Simulation summary

Formula & Symmetry & Functional & Calculated band gap [eV] \\
\hline
PdK2Se2 & Cmc21 & hybrid DFT (HSE06) & 2.01 \\